1. Mg2Sc2Pt4B (I4/mmm): DFT-r2SCAN electronic DOS in a window of about ±0.2 eV centered on the Fermi energy 0.419 states/eV per atom
2. cubic Ba$_{2}$O$_{6}$TiZr (Fm$\bar{3}$m): DFT-PBEsol lowest zone-center optical phonon frequency (negative if imaginary) 109.6 1/cm, average high-frequency dielectric constant 5.675, mean long-wavelength refractive index 2.382, birefringence n$_{∥}$ − n$_{⊥}$ relative to the optic axis 0.000